Calculated properties

At the LAK level, CaPdPb (#62) (r2SCAN cell and atomic positions, with c > a > b) shows a mean Fermi velocity of 5.99 ×10⁵ m/s.
At the LAK level, AuPb3 (I-42m) (r2SCAN structure) shows a mean Fermi velocity of 6.33 ×10⁵ m/s.